Calculated properties

* L11 PtCu: PBEsol + Boltzmann transport with electron-phonon scattering (remark: the same calculation in r2SCAN missed its lab check on Hall coefficients for a constant mean free path; so anisotropic that a polycrystal's value can lie far from the mean) normal Hall coefficient at 295 K (low field along a, negative for n-type conduction) 0.261 ×10⁻¹⁰ m³/C, weak-field ordinary Hall constant at 295 K for a c-axis field (positive if hole-like) 1.73 ×10⁻¹⁰ m³/C, orientationally averaged weak-field ordinary Hall coefficient at 295 K 0.752 ×10⁻¹⁰ m³/C, 295 K Hall mobility calculated from directional means (phonon scattering only) 24 cm² V⁻¹ s⁻¹
* the reaction NiI2* → NiI* + I* on Ni(111): r2SCAN+rVV10//rev-vdW-DF2 (remark: the same calculation in rev-vdW-DF2 missed its lab check; the saddle has no imaginary mode on a rigid slab) forward barrier E_a,fwd, referenced to the adsorbed reactant 0.33 eV
* kotulskite (PdTe) (P63/mmc), r2SCAN structure: r2SCAN + Boltzmann transport with a constant mean free path (remark: this method missed its lab check; the mean Hall coefficient's sign depends on the scattering that is assumed; the bands' parts of the mean Hall coefficient nearly cancel, so unequal scattering could change even its sign) normal Hall coefficient at 295 K (low field along a, negative for n-type conduction) -0.330 ×10⁻¹⁰ m³/C, weak-field ordinary Hall constant at 295 K for a c-axis field (positive if hole-like) -3.34 ×10⁻¹⁰ m³/C, orientationally averaged weak-field ordinary Hall coefficient at 295 K -1.33 ×10⁻¹⁰ m³/C
* α-Al2O3 (R-3c), Br on O's site: DFT (r2SCAN) unpaired-electron count n_unp at a net charge of +3 0.0, unpaired-electron count n_unp at a net charge of +2 1, unpaired-electron count n_unp at a net charge of +1 0.0, unpaired-electron count n_unp at a net charge of 0 1, μ_Br in the PAW sphere at defect charge state q = +2 0.27 μ_B
* beta-silicon nitride, antimony on the silicon site (Sb_Si), μ_tot(q = 0) = 1 μB, μ_tot(q = -1) = 0 μB, q = 0 in a metastable atomic configuration: DFT (r2SCAN) (remark: it has rearranged away from the named sites; one charge is never the lowest (negative U); such barriers missed their lab check, and real ones can be far lower) classical e⁻ capture barrier (CCD curve crossing, q_initial = 0) 2.24 eV, Marcus barrier for hole capture in charge state -1 0.04 eV
* amorphous InGaZnO4 of low density (5.53 g/cm³), O atom (of a hydroxyl; neighbours In at 2.09 Å (which has 5 O), In at 2.14 Å (6 O), In at 2.52 Å (7 O); H at 0.996 Å; 1.0 Å from the defect) at interstitial H (charge +1; as a hydroxyl; nearest metals Zn at 2.5 Å, In at 2.6 Å, In at 2.6 Å, In at 2.7 Å and Ga at 2.9 Å): HSE06 on r2SCAN geometries (remark: such values missed their lab check; a learned potential made the glass) ¹⁷O C_Q -4.09 MHz, asymmetry η_Q of the quadrupole coupling tensor 0.89
* polar Pca2₁ Hf0.5Zr0.5O2 containing Gd on 6.25% of cation sites together with compensating O-site vacancies on 1.56% of O sites, (111) layer under equibiaxial strain of +3%, one Hf15Zr15Gd2O63 special quasi-random cell, domain-wall-free switching through Pbcm with oxygen displaced across the cation layers: DFT-PBEsol (remark: the same calculation in r2SCAN+rVV10 missed its lab check; real films switch at far lower fields) theoretical intrinsic coercivity from the steepest slope of the polarization-reversal path, forward 19.0 MV/cm, theoretical intrinsic coercivity from the steepest slope of the polarization-reversal path, backward 17.5 MV/cm
* isolated Cu adatom on the bare GaN(10-10) surface: HSE06+D3(BJ)//r2SCAN+rVV10 (remark: the same calculation in r2SCAN+rVV10 missed its lab check on metal adatoms) adatom adsorption energy, E_ads = E(slab+atom) − E(slab) − E(atom) -2.144 eV
* amorphous In2O3 (a-In2O3), In atom (neighbours O at 2.08, 2.19, 2.21, 2.23 and 2.48 Å; H at 1.82 Å; nearest metal In at 3.29 Å; 1.82 Å from the defect) at interstitial H (charge -1; as H on metal; nearest metals In at 1.8 Å, In at 2.0 Å, In at 3.1 Å, In at 3.4 Å and In at 3.4 Å): r2SCAN ΔSCF (remark: not checked against measurements; a learned potential made the glass; usually not the lowest form at this charge; includes a lasting rearrangement of the glass; without the cell's charged background, about 0.2 eV higher per unit of positive charge) core-electron binding energy shift ΔCEBE of In 3d from the In mean in the defect-free film -0.13 eV
* clean (110) facet of W, reaction HfCp(NMe2)3 → C11H22HfN3* + H* (by C-H scission; HfCp(NMe2)3 = (cyclopentadienyl)tris(dimethylamido)hafnium) at a full inhibitor layer of benzotriazole (bound by benzotriazole → C6H5N3*; 2.0 per nm²), 1.48 nm² supercell, gas pressure 10 Pa: transition-state theory on rev-vdW-DF2//r2SCAN+rVV10 (remark: not checked against measurements; an unconfirmed saddle; with estimated vibrations) log10 of the rate constant from the adsorbed state in s⁻¹ at 250 °C -0.6
* bare W(110) vs. a-SiO2 (4.1 OH/nm²), initial uptake of HfCl4 after the inhibitor benzenethiol (100 Pa; a full layer wherever it stays), p_precursor = 10 Pa: transition-state theory on rev-vdW-DF2//r2SCAN+rVV10 (no better than guessing on published processes) (remark: this method missed its lab check on sticking probabilities; first steps on ideal surfaces, not a film's selectivity; one patch of a glass that a learned potential made; the limits are for a further step that takes 1 s or no time; the slab has a lower form; this approach missed its lab check on selectivity; uptake on W(110) may be too high) lower bound on the uptake rate on W(110) relative to that on SiO2 at 150 °C, as log10 -6.9, lower bound on the uptake rate on W(110) relative to that on SiO2 at 250 °C, as log10 -8.6, lower bound on the uptake rate on W(110) relative to that on SiO2 at 350 °C, as log10 -9.4, upper bound on log10 of the uptake-rate ratio, W(110) to SiO2, at 150 °C 0.1, upper bound on log10 of the uptake-rate ratio, W(110) to SiO2, at 250 °C 0.4, upper bound on log10 of the uptake-rate ratio, W(110) to SiO2, at 350 °C 1.0
* Ruddlesden-Popper Sr5Ti4O13, (001) film clamped to the lattice of SrRuO3, space group C2/c, the ideal Ruddlesden-Popper cell's axes a ≤ b: DFT (LDA) (remark: the same calculation in PBEsol on the r2SCAN+rVV10 structure missed its lab check) ε_∞ along a 5.87, relative permittivity at optical frequencies for E ∥ b 5.87, clamped-ion dielectric constant in the c direction 5.70
* I in place of one Si atom in the top plane of the Si-terminated Mo3Si(110) surface: BEEF-vdW on rescaled rev-vdW-DF2 geometries (remark: the same calculation in rev-vdW-DF2 missed its lab check on pure metals) I_Si defect formation energy with chemical potentials fixed by gas-phase HI minus ½ H2 for I and the elemental solid for Si -0.07 eV, E_seg (vs. equivalent site 3.2 Å deep, negative when this site is preferred) -5.02 eV
* amorphous indium zinc oxide with an atomic In:Zn ratio of 1:1, O atom (of a hydroxyl; neighbours In at 2.24 Å (which has 5 O), In at 2.31 Å (5 O), In at 2.52 Å (6 O); H at 0.971 Å; 0.97 Å from the defect) at interstitial H (charge -1; as a hydroxyl; nearest metals In at 2.7 Å, In at 2.7 Å, In at 2.9 Å, In at 3.1 Å and Zn at 3.1 Å): DFT (r2SCAN) (remark: not checked against measurements; a learned potential made the glass; it may ionize in a larger cell; metals trap two of the electrons, and in HSE06 such forms are almost never as stable as charge +1; includes a lasting rearrangement of the glass; without the cell's charged background, about 0.2 eV higher per unit of positive charge; with the core hole its sign may differ) ΔE_B(O 1s, initial state) with respect to the pristine-film O average 0.67 eV, change in the atom's initial-state O 1s binding energy on introducing the defect 0.81 eV
* native copper oxide modeled as Cu2O(100) with 5.6 bridging OH nm⁻², reaction O-H* + HfCp(OMe)3 → O-Hf(C5H5)(OMe)2* + MeOH (HfCp(OMe)3 = (cyclopentadienyl)trimethoxohafnium), surface cell area 1.43 nm²: HSE06-D3(BJ)//r2SCAN+rVV10 (remark: not checked against measurements) reaction energy to the adsorbed products, relative to the separated reactants -1.61 eV, E(separated products) − E(separated reactants) -1.18 eV, desorption energy of the gaseous by-product 0.44 eV
* dried non-crystalline SiO2 featuring exposed, strained Si sites and free OH groups at an areal density of 1.4 nm⁻², AsH3 adsorbed, surface cell area 1.45 nm²: ωB97M-V//r2SCAN+rVV10 (remark: not checked against measurements; one patch of a glass that a learned potential made; the slab has a lower form) energy change on adsorption of the intact molecule (negative if bound) -0.36 eV
* L12 ScIr3 (#221): TASK (remark: not checked against measurements) total Fermi surface area, summed over both spins 47.6 Å⁻², Fermi velocity averaged over the Fermi surface 5.61 ×10⁵ m/s, density of states at the Fermi level 1.08 states/(eV atom)
* SiH3Br(ads) → SiH3(ads) + Br(ads) on the Mo(111) surface: harmonic transition-state theory on optB88-vdW//rev-vdW-DF2 (remark: the same calculation in rev-vdW-DF2 missed its lab check on barriers; it probably has a faster way to split; no saddle was found on the path) decadic logarithm of the forward rate coefficient in s⁻¹ at 200 °C 13.0, decadic logarithm of the forward rate coefficient in s⁻¹ at 300 °C 13.1, decadic logarithm of the forward rate coefficient in s⁻¹ at 400 °C 13.1, log10 of the reverse rate constant in s⁻¹ at 300 °C, per site at unit coverages -4.0, log10 of the reactive sticking coefficient at 300 °C 0.0
* fluorinated monoclinic ZrO2(-111) surface at a F coverage of 18.0 nm⁻², reaction Zr(HCOO)2* + F* + HCOOH(g) → Zr(HCOO)3* + HF(g) at a top Zr atom (originally bonded to already come out onto the surface, 6.4 Å from its site, and has 6 F), for a reconstructed variant of the surface, lateral cell area 1.33 nm²: HSE06-D3(BJ)//r2SCAN+rVV10 (remark: not checked against measurements; includes a rearrangement of the surface; the surface has many rebuilt forms, and lower ones may exist; the surface is metastable, as it has a lower form) ΔE_uptake of the ligand 0.04 eV
* a shorted capacitor of polar (Pca21) Hf0.5Zr0.5O2 (111) between Ru(0001) electrodes, 6 cation planes thick, ordered alloy, hcp Ru strained to fit the film, abrupt single-domain model, polarization counted from cubic fluorite, with 1/4 O removed for each outermost cation at its top interface, polarized toward the top interface: RPBE on r2SCAN+rVV10 geometries (remark: the same calculation in HSE06 missed its lab check) Φ_n (P pointing away from the interface) 1.60 eV, n-type SBH (polarization into the interface) 1.67 eV, p-type SBH (polarization away from the interface) 2.53 eV, hole Schottky barrier height with polarization pointing toward the interface 2.46 eV
* gallium phosphide, tin on the gallium site (Sn_Ga), using elemental reference phases for the atomic chemical potentials: r2SCAN with HSE06 band edges (remark: not checked against measurements) energy of defect formation with the Fermi level at the gap centre 1.43 eV, preferred defect charge q with the electron chemical potential at mid-gap 1 e
* silicon (#227), nickel impurity on a silicon site at a pure-edge Lomer dislocation, Burgers vector 1/2⟨110⟩, line along ⟨110⟩, glide plane (001), core structure: 5/7 ring, one defect per 15.4 Å of line: DFT (r2SCAN) (remark: this method missed its lab check; the crystal between the cell's cores is strongly sheared) defect–dislocation interaction energy at E_F = E_g/2 above the VBM, attraction counted as positive, charge 0 at the core and -1 in bulk 1.13 eV, segregation energy to the dislocation for charge state 0, sign chosen so that positive means attraction 1.10 eV, segregation energy to the dislocation for charge state -1, sign chosen so that positive means attraction 1.07 eV
* the gas-phase reaction AsH2(tBu) → AsH2 + tBu: ωB97M(2)//PBE0-D3(BJ) BDE at 298 K 248.1 kJ mol⁻¹
* formation of RuH(NH2)(tmm)(CO)2 from Ru(tmm)(CO)2 and NH3 via gas-phase oxidative addition, tmm: trimethylenemethane: transition-state theory with Eckart tunneling on ωB97M-V//ωB97X-D3(BJ) (remark: this method missed its lab check on rates; may be far slower at low pressure; the pair may be trapped as a complex) log10 of the reaction efficiency k/k_coll at 100 °C in the high-pressure limit -18.4, log10 of the reaction efficiency k/k_coll at 200 °C in the high-pressure limit -15.4, log10 of the reaction efficiency k/k_coll at 300 °C in the high-pressure limit -13.5, log10 of the reaction efficiency k/k_coll at 400 °C in the high-pressure limit -12.1